Simulation summary

Q: What does r²SCAN give for Pd4 Sc3 (R-3, no. 148)?
A: The shear modulus is 28 GPa and the E is 78 GPa.

Q: What does r²SCAN give for Ni2 Sn1 Zr1 (Fm-3m, no. 225)?
A: The magnetization M is 0.00 Bohr magnetons per atom.

Q: What does r2SCAN+rVV10 give for Ag1 Pd8 Se15 (R3, no. 146)?
A: The theoretical density is 7.51 g/cm3, the energy above the lowest-energy combination of other phases is 56 meV atom⁻¹, the cohesive energy is 3.57 eV/atom and the electronic density of states at the Fermi level N(EF) is 0.49 per eV per atom.

Q: What does r²SCAN give for Zr2Ni3 (Fdd2)?
A: The E_f is -0.40 eV/atom.

Q: What does r2SCAN+rVV10 give for the (210) face of Bi1 Ca1 Pd1 (Pnma, no. 62)?
A: The E_vac − EF is 3.66 eV.

Task: estimate the HSE06+D3 result for K1 Na1 Te1 (Pnma, no. 62).
Answer: magnetization M 0.00 Bohr magnetons per atom

Task: estimate the r²SCAN result for W2AlC (P63/mmc).
Answer: E_f 0.04 eV/atom

Q: What does r2SCAN+U give for Mn1 O8 Sn2 Sr2 (C2/m, no. 12)?
A: The shear modulus is 50 GPa and the E is 131 GPa.

Task: estimate the HSE06 (on a learned potential's structures, which DFT didn't relax again where its forces were small, with any size correction from that potential's own relaxations, and in HSE06's lattice) result for NbVO4 (Pbcn) (remark: here with no correction for the supercell's size).
Answer: HSE06-calculated migration energy Em of Cu_i along the easiest route 0.774 eV

Q: What does the study of a defect (r2SCAN, against HSE06's band edges) give for the Ca_i defect in ν-dysprosium borate?
A: The defect formation energy at mid-gap under the most favorable growth conditions is 2.43 eV and the interstitial formation energy at mid-gap (elemental reference) is 0.17 eV.

Task: estimate the r2SCANh result for Zn8Ta7NbO28 (Cm).
Answer: E_f -2.49 eV/atom

Q: What does r²SCAN give for LiY(CO3)2 (I-42d)?
A: The magnetization M is 0.00 Bohr magnetons per atom.

Q: What does RPBE give for the (111) face of Cu3Au-type TiPt3?
A: The non-dissociative H2O adsorption energy with the RPBE functional is -0.54 eV.

Q: What does r²SCAN give for lead metastannate (I4/m, no. 87)?
A: The magnetization M is 0.00 Bohr magnetons per atom.

Q: What does r²SCAN give for Ba2 In1 O6 Ru1 (P-3m1, no. 164)?
A: The maximum local magnetic moment is 1.59 μ_B, the saturation magnetisation μ_0M_s is 0.00 T and the energy gain of the FM state over the most stable alternative spin configuration is -22 meV per magnetic atom.

Q: What does HSE06, with r2SCAN's spin-orbit correction give for Be1 Cd4 Te5 (I-4, no. 82) (wavelength: 450, thickness: 1000, diameter: 30, bias: 2, gap: HSE06, bands: semilocal)?
A: The calculated bandgap of the photodiode absorber is 1.71 eV.